{"compound": "the reaction AlHCl* → AlCl* + H* on Ru(0001)", "method": "r²SCAN+rVV10//rev-vdW-DF2", "remark": "the same calculation in rev-vdW-DF2 missed its lab check", "activation barrier relative to the adsorbed reactant [eV]": 0.06}
{"compound": "dissociation of adsorbed Ti(C2H5)F3 into adsorbed TiF3 and C2H5 on the Al-terminated Al3Ti(110) surface", "method": "optB88-vdW//rev-vdW-DF2", "remark": "the same calculation in rev-vdW-DF2 missed its lab check", "activation barrier relative to the adsorbed reactant [eV]": 0.99}
{"compound": "splitting of surface-bound SiI3N(C(CH3)(NCH(CH3)2))(CH(CH3)2) into surface-bound SiI3 and N,N'-diisopropylacetamidinate fragments on the Si-terminated (111) face of CoSi2", "system": "iPr-amd: N,N'-diisopropylacetamidinate", "method": "RPBE//rev-vdW-DF2", "remark": "a lower, chelated state may have been missed; the reactant is unbound in this method, so this means little", "activation barrier relative to the adsorbed reactant [eV]": 2.01}
{"compound": "formation of cyclo[CCHCHCHCHCH]* and H* from C6H6* on the (111) surface of Cu", "method": "RPBE//rev-vdW-DF2", "remark": "the reactant is unbound in this method, so this means little", "activation barrier relative to the adsorbed reactant [eV]": 1.40}
{"compound": "surface dissociation step CH3N(CH3)CHCH2* + * → CH3N(CH3)CCH2* + H* on Al/Ni-terminated NiAl(110)", "method": "rev-vdW-DF2", "remark": "this method missed its lab check", "activation barrier relative to the adsorbed reactant [eV]": 1.02, "transition-state energy referenced to the vapor-phase reactant [eV]": 0.09}
{"compound": "reaction MoCpN* → Mo(Cp)* + N* on Mo/N-terminated β-Mo2N(001)", "method": "RPBE//rev-vdW-DF2", "activation barrier relative to the adsorbed reactant [eV]": 0.48}
{"compound": "CH3CH2I* → CH3CHI* + H* on Rh(111)", "method": "rev-vdW-DF2", "remark": "this method missed its lab check; only an estimate, as no saddle converged; further bonds break past the saddle; the top lies below the separated reactants or products", "activation barrier relative to the adsorbed reactant [eV]": 0.34, "transition-state energy referenced to the vapor-phase reactant [eV]": -0.99}
{"compound": "reaction CN* → C* + N* on Al-terminated γ-TiAl(110)", "method": "RPBE//rev-vdW-DF2", "activation barrier relative to the adsorbed reactant [eV]": 0.82}
{"compound": "decomposition of surface-bound IrF6 to surface-bound IrF5 and F on Ir(111) with 7.8 coadsorbed Si atoms per nm²", "system": "1.03 nm² cell", "method": "RPBE//rev-vdW-DF2", "remark": "the surface itself rearranges; an adsorbed state may be short-lived; it may split as it lands; further bonds break past the saddle", "activation barrier relative to the adsorbed reactant [eV]": 0.00}
{"compound": "CH3NC(CH3)NCH2* fragmentation step giving CH3CNCH2* + CH3N* on a NiSi(111) slab with an Ni/Si mixed termination", "method": "optB88-vdW//rev-vdW-DF2", "remark": "the same calculation in rev-vdW-DF2 missed its lab check; the surface itself rearranges", "activation barrier relative to the adsorbed reactant [eV]": 1.16, "transition-state energy referenced to the vapor-phase reactant [eV]": -2.12}
{"compound": "reaction W((CH3)3CN)2(N(CH3)2)2* → W((CH3)3CN)2(CH3NCH2)(N(CH3)2)* + H* on Si-terminated tetragonal WSi2(112)", "method": "rev-vdW-DF2", "remark": "this method missed its lab check", "activation barrier relative to the adsorbed reactant [eV]": 1.78, "transition-state energy referenced to the vapor-phase reactant [eV]": -1.01}
{"compound": "the reaction MoO(C2H4)Cl2* → MoOCl2* + C2H4* on Mo(110)", "method": "optB88-vdW//rev-vdW-DF2", "remark": "the same calculation in rev-vdW-DF2 missed its lab check; further bonds break past the saddle", "activation barrier relative to the adsorbed reactant [eV]": 0.58}
{"compound": "CHOH* → COH* + H* on the Si-terminated tetragonal MoSi2(112) surface", "method": "r²SCAN+rVV10//rev-vdW-DF2", "remark": "the same calculation in rev-vdW-DF2 missed its lab check; the surface itself rearranges", "activation barrier relative to the adsorbed reactant [eV]": 1.23}
{"compound": "CpH(ads) → Cp(ads) + H(ads) on Ni(111)", "method": "RPBE//rev-vdW-DF2", "activation barrier relative to the adsorbed reactant [eV]": 0.38, "transition-state energy referenced to the vapor-phase reactant [eV]": 0.13}
{"compound": "reaction Ru(acac)2* → Ru(acac)* + acac* on Al-terminated RuAl(100)", "system": "acac: acetylacetonate", "method": "optB88-vdW//rev-vdW-DF2", "remark": "the same calculation in rev-vdW-DF2 missed its lab check", "activation barrier relative to the adsorbed reactant [eV]": 0.88}
{"compound": "reaction Rh(PF3)2* → Rh(PF3)* + PF3* on Si-terminated MnP-type RhSi(011) (axes b < a < c)", "method": "optB88-vdW//rev-vdW-DF2", "remark": "the same calculation in rev-vdW-DF2 missed its lab check", "activation barrier relative to the adsorbed reactant [eV]": 1.37}
{"compound": "CH3NH2* → CH3* + NH2* on the Si-terminated ZrSi2(021) surface (c < a < b)", "method": "optB88-vdW//rev-vdW-DF2", "remark": "the same calculation in rev-vdW-DF2 missed its lab check", "activation barrier relative to the adsorbed reactant [eV]": 1.44, "transition-state energy referenced to the vapor-phase reactant [eV]": 0.35}
{"compound": "surface dissociation step AlH(CH3)2F* + * → AlH(CH3)2* + F* on Al/Rh-terminated RhAl(110)", "method": "optB88-vdW//rev-vdW-DF2", "remark": "the same calculation in rev-vdW-DF2 missed its lab check; a pose with a barely broken bond is lower", "activation barrier relative to the adsorbed reactant [eV]": 0.79}
{"compound": "cleavage of Ir(PF3)3* into Ir(PF3)2* and PF3* on IrSi(011) terminated by Si (axis convention b < a < c)", "method": "rev-vdW-DF2", "remark": "this method missed its lab check; the saddle has no imaginary mode on a rigid slab", "activation barrier relative to the adsorbed reactant [eV]": 0.77}
{"compound": "the reaction SiCl2F* → SiClF* + Cl* on Si-terminated C54-TiSi2(111)", "method": "r²SCAN+rVV10//rev-vdW-DF2", "remark": "the same calculation in rev-vdW-DF2 missed its lab check; the saddle has no imaginary mode on a rigid slab", "activation barrier relative to the adsorbed reactant [eV]": 0.22}
{"compound": "the reaction BHOH* → BOH* + H* on W(110)", "method": "r²SCAN+rVV10//rev-vdW-DF2", "remark": "the same calculation in rev-vdW-DF2 missed its lab check", "activation barrier relative to the adsorbed reactant [eV]": 0.14}
{"compound": "H atom transfer from adsorbed SiHF3 to the Si-terminated Mo5Si3(110) surface, leaving SiF3*", "method": "optB88-vdW//rev-vdW-DF2", "remark": "the same calculation in rev-vdW-DF2 missed its lab check; the saddle is mainly another motion than the bond's breaking", "activation barrier relative to the adsorbed reactant [eV]": 0.19, "transition-state energy referenced to the vapor-phase reactant [eV]": -0.12}
{"compound": "reaction Cu(dmap)2* → Cu(dmap)* + dmap* on Al-terminated θ-CuAl2(001)", "system": "dmap: 1-dimethylamino-2-propoxide", "method": "r²SCAN+rVV10//rev-vdW-DF2", "remark": "the same calculation in rev-vdW-DF2 missed its lab check; the saddle has no imaginary mode on a rigid slab; the top lies below the separated reactants or products", "activation barrier relative to the adsorbed reactant [eV]": -0.03, "transition-state energy referenced to the vapor-phase reactant [eV]": -4.64}
{"compound": "the reaction Ta(HI)(NH)I* → Ta(NH)I* + HI* on N-terminated ε-TaN(10-11)", "method": "r²SCAN+rVV10//rev-vdW-DF2", "remark": "the same calculation in rev-vdW-DF2 missed its lab check", "activation barrier relative to the adsorbed reactant [eV]": 0.18}
{"compound": "cyclo[CCHCHCHCH](ads) → cyclo[CCCHCHCH](ads) + H(ads) over Si-terminated Mo3Si (110)", "method": "RPBE//rev-vdW-DF2", "activation barrier relative to the adsorbed reactant [eV]": 0.99}